DFT results

Q: What does DFT-PBEsol give for tetragonal AgIn3 in I4/mmm, #139 (under biaxial strain of -2% in the (001) plane)?
A: The strain normal to the (001) plane is 2.252 %.

Task: estimate the PBE+D3(BJ) result for trigonal Hf3V2Se10 in P-3m1, #164 (under biaxial strain of +3% in the (0001) plane) (remark: doubtful).
Answer: magnetic moment 0.00 μB/atom

Q: What does HSE06@PBE give for NaLiAl2O4 in C2/m (remark: doubtful: the step to a band edge, which was taken from another method's bands, may not hold here)?
A: The calculated band gap is 7.45 eV.

Task: estimate the DFT-PBE result for NbW2Si6 in Fmmm.
Answer: density of states within about 0.2 eV of the Fermi level 0.271 states/eV per atom

Q: What does SCAN give for MgZn4O8 in F-43m (remark: doubtful)?
A: The density of states within about 0.4 eV of the Fermi level is 1.222 states/eV per atom.

Task: estimate the DFT-PBE result for trigonal Fe3SSe2 in P3m1, #156 (using the Cu3SSe2 cell parameters).
Answer: mean distance to the nearest neighbour 2.308 Å and mean distance from the Fe site to its first shell of neighbours 2.369 Å

Task: estimate the DFT-PBEsol result for monoclinic ordered Na0.5Li0.5TiO2 in C2/m, #12 (under biaxial strain of +2% in the (001) plane).
Answer: density of states within about 0.2 eV of the Fermi level 0.459 states/eV per atom, energy relative to the unstrained cell 6.374 meV/atom and mean in-plane stress, positive in tension 5.349 GPa

Task: estimate the DFT-PBE result for WTi2V2C5 in R3m (+0.8% biaxial strain in the (0001) plane).
Answer: density of states within about 0.2 eV of the Fermi level 0.348 states/eV per atom, energy relative to the unstrained cell 2.225 meV/atom and mean in-plane stress, positive in tension 4.664 GPa